DFT results

Calculations on monoclinic Ho$_{2}$CoPa$_{4}$O$_{14}$ [#5] with r2SCAN+U yield an incompressibility of 200 GPa.
With r2SCAN, we obtain for monoclinic PbCd$_{4}$HfO$_{8}$ [#10] an incompressibility of 146 GPa.
Calculations on orthorhombic GdMoB$_{2}$ [#62] with r2SCAN yield an incompressibility of 174 GPa.
Calculations on orthorhombic KCuS [#62] with r2SCAN+rVV10 yield an incompressibility of 20 GPa.
With r2SCAN, we obtain for tetragonal ScZrAs$_{2}$ [#123] an incompressibility of 110 GPa.
Calculations on HoPd2Ge2 [I4/mmm] with PBE yield an incompressibility of 113 GPa.
With PBE, we obtain for LaMgCu2 [P63/mmc] an incompressibility of 55 GPa.
With r2SCAN, we obtain for hexagonal EuHgPb [#186] an incompressibility of 43 GPa.